Simulation summary

h-BN (space group P63/mmc), -4.5% biaxial strain in the (0001) plane, other dimensions held by GFN1-xTB (tight binding) => conduction-band effective mass 0.67 m₀
Mg3HgSe4 (space group Pmm2) by DFT-r2SCAN => conduction-band effective mass 0.19 m₀
K2CdSnI6 (space group R3), +1% biaxial strain in the (0001) plane by GLLB-SC => conduction-band effective mass 0.37 m₀
SnHBr3 (space group P63) by DFT (LDA) => conduction-band effective mass 1.02 m₀